[rev-vdW-DF2] AuAlS2 (space group Ibam): computed smallest direct gap = 1.690 eV